DFT results

leonardsenite (MgAlF5·2H2O) | r²SCAN | shear modulus 43.8 GPa | Young's modulus 109 GPa | Poisson ratio 0.25 | density 2.54 g/cm³ | hydrostatic bulk modulus 69.3 GPa | universal anisotropy index 0.36
FeOF (iron(III) oxyfluoride) (space group Pnma) | r2SCAN+U | shear modulus 38.6 GPa | Young's modulus 103 GPa | Poisson ratio 0.33 | density 4.18 g/cm³ | hydrostatic bulk modulus 99.5 GPa | universal anisotropy index 1.5 [observed: FeOF (rutile, P42/mnm): density 4.56 g/cm³ (X-ray density, X-ray cell)]
GaPt2Mg3Y3 (space group P-62m) | r²SCAN | shear modulus 16.7 GPa | Young's modulus 46.6 GPa | Poisson ratio 0.40 | density 6.82 g/cm³ | hydrostatic bulk modulus 71.8 GPa | universal anisotropy index 25
C20H24Cl2N8Ru (space group I4) | r2SCAN+rVV10 | shear modulus 3.6 GPa | Young's modulus 9.9 GPa | Poisson ratio 0.36 | density 1.67 g/cm³ | hydrostatic bulk modulus 11.3 GPa | universal anisotropy index 3.4
In2Ir2Sr (space group I4/mmm) | r²SCAN | shear modulus 34.0 GPa | Young's modulus 92.2 GPa | Poisson ratio 0.36 | density 10.4 g/cm³ | hydrostatic bulk modulus 106 GPa | universal anisotropy index 0.31
Co2TaZr2 (space group Immm) | r²SCAN | shear modulus 43.6 GPa | Young's modulus 120 GPa | Poisson ratio 0.38 | density 9.49 g/cm³ | hydrostatic bulk modulus 164 GPa | universal anisotropy index 0.29
Mn2Co4GaGe (space group R-3m) | r²SCAN | shear modulus 108 GPa | Young's modulus 275 GPa | Poisson ratio 0.27 | density 8.85 g/cm³ | hydrostatic bulk modulus 203 GPa | universal anisotropy index 0.97
Mg2NbN3 (space group C2/c) | r²SCAN | shear modulus 76.2 GPa | Young's modulus 197 GPa | Poisson ratio 0.29 | density 4.14 g/cm³ | hydrostatic bulk modulus 155 GPa | universal anisotropy index 1.6